{"formula": "Co3Al2Ge (cobalt aluminum germanide)", "sg": "Cmmm, no. 65", "case": "in the unit cell of Co3Ga2Ge", "xc": "r2SCAN", "lowest optical-branch frequency at the BZ center (negative for an imaginary mode) [cm^-1]": 131.0}
{"formula": "MnZn2CoSe4 (manganese zinc cobalt selenide)", "sg": "P-42m, no. 111", "xc": "MACE-MPA-0 (machine-learned potential)", "remark": "doubtful: it relaxed to a cell whose proportions differ from the given one's by over 8%", "lowest optical-branch frequency at the BZ center (negative for an imaginary mode) [cm^-1]": 55.69}
{"formula": "intermetallic Fe2Ni", "sg": "Fd-3m, no. 227", "xc": "PBEsol", "lowest optical-branch frequency at the BZ center (negative for an imaginary mode) [cm^-1]": 100.3}
{"formula": "HgZn4SeTe4", "sg": "Cm, no. 8", "case": "+1.5% (001) biaxial strain", "xc": "Stillinger-Weber (force field)", "lowest optical-branch frequency at the BZ center (negative for an imaginary mode) [cm^-1]": 42.29}
{"formula": "Ba2Cd4P2SbAs", "sg": "I4mm, no. 107", "xc": "SevenNet-l3i5 (machine-learned potential)", "lowest optical-branch frequency at the BZ center (negative for an imaginary mode) [cm^-1]": 24.72}
{"formula": "Ga2PBi", "sg": "P-4m2, no. 115", "xc": "r2SCAN", "lowest optical-branch frequency at the BZ center (negative for an imaginary mode) [cm^-1]": 58.46, "isotropic average of the lattice thermal conductivity tensor at 300 K [W/mK]": 13.21, "c-axis component of the lattice thermal conductivity tensor at 300 K [W/mK]": 11.99, "orientation-averaged phonon thermal conductivity at 300 K for isotopically pure material [W/mK]": 13.38}
{"formula": "BeGeN2", "sg": "I-42d, no. 122", "xc": "r2SCAN", "lowest optical-branch frequency at the BZ center (negative for an imaginary mode) [cm^-1]": 267.7, "isotropic average of the lattice thermal conductivity tensor at 300 K [W/mK]": 76.66, "phonon thermal conductivity perpendicular to the c-axis at 300 K [W/mK]": 72.19, "c-axis component of the lattice thermal conductivity tensor at 300 K [W/mK]": 85.60, "orientation-averaged phonon thermal conductivity at 300 K for isotopically pure material [W/mK]": 93.31}
{"formula": "Ga5P2As2Sb", "sg": "R3m", "case": "on the lattice of In5P2As2Sb", "xc": "GFN1-xTB (tight binding)", "lowest optical-branch frequency at the BZ center (negative for an imaginary mode) [cm^-1]": 34.44}
{"formula": "Na2AgAs (sodium silver arsenide)", "sg": "Cmcm, no. 63", "xc": "r2SCAN", "lowest optical-branch frequency at the BZ center (negative for an imaginary mode) [cm^-1]": 62.11, "isotropic average of the lattice thermal conductivity tensor at 300 K [W/mK]": 1.458, "orientation-averaged phonon thermal conductivity at 300 K for isotopically pure material [W/mK]": 1.460}
{"formula": "KLiBeTe2 (potassium lithium beryllium telluride)", "sg": "P3m1, no. 156", "xc": "PBEsol", "lowest optical-branch frequency at the BZ center (negative for an imaginary mode) [cm^-1]": 56.06, "ε_∞ (isotropic average)": 5.683, "orientationally averaged refractive index in the long-wavelength limit": 2.384, "extraordinary minus ordinary refractive index": -0.205}
{"formula": "BaWF6 (barium tungsten fluoride)", "sg": "Fm-3m, no. 225", "case": "ε_[001] = +1%, uniaxial", "xc": "r2SCAN", "lowest optical-branch frequency at the BZ center (negative for an imaginary mode) [cm^-1]": 22.68}
{"formula": "intermetallic TaVCu6Zn4", "sg": "I4/mmm, no. 139", "xc": "PBEsol", "lowest optical-branch frequency at the BZ center (negative for an imaginary mode) [cm^-1]": 86.20}
{"formula": "intermetallic PdGa5", "sg": "P-62m, no. 189", "xc": "PBEsol", "lowest optical-branch frequency at the BZ center (negative for an imaginary mode) [cm^-1]": 47.95}
{"formula": "ZnCd5S2Te4", "sg": "P3m1, no. 156", "xc": "PET-MAD-S 1.6 (machine-learned potential)", "lowest optical-branch frequency at the BZ center (negative for an imaginary mode) [cm^-1]": 20.53, "isotropic average of the lattice thermal conductivity tensor at 300 K [W/mK]": 2.848, "phonon thermal conductivity perpendicular to the c-axis at 300 K [W/mK]": 3.008, "c-axis component of the lattice thermal conductivity tensor at 300 K [W/mK]": 2.527, "orientation-averaged phonon thermal conductivity at 300 K for isotopically pure material [W/mK]": 2.892}
{"formula": "intermetallic Zn3Al", "sg": "P6_3/mmc, no. 194", "xc": "PBEsol", "lowest optical-branch frequency at the BZ center (negative for an imaginary mode) [cm^-1]": 74.23}
{"formula": "intermetallic AuAl", "sg": "P2_13, no. 198", "case": "in the unit cell of PdAl", "xc": "EAM (force field)", "lowest optical-branch frequency at the BZ center (negative for an imaginary mode) [cm^-1]": 41.07}